First-principles data

clean GaAs(111)B-(2×2) surface, reaction GaCl3(g) → GaCl2* + Cl* (dissociative adsorption) at two atoms of one trimer (bare As and bare As), lateral cell area of 1.66 nm²; r2SCAN+rVV10 (remark: not checked against measurements); energy of adsorption before reaction, with negative values for bound states: -0.89 eV; overall reaction energy, from the separated reactants to the product: -0.35 eV
bare GaSb(110), etch step *SbH2 + *SbH → *Sb + SbH3(g) (SbH3 forming from SbH2 and a neighbouring SbH; once the site has reacted with 3 HBr), 1.58 nm² cell; r2SCAN+rVV10 (remark: the path doesn't form the gaseous product); Sb-H distance at the transition state (a bond that the reaction forms): 1.88 Å; antimony–hydrogen separation in the transition state for the bond that breaks: 2.43 Å; Sb-Ga bond length at the saddle point, shorter of two broken bonds: 2.64 Å; transition-state Sb-Ga bond length, longer of the two bonds broken: 2.75 Å; transition-state imaginary frequency ν‡ (lower limit): 368 cm⁻¹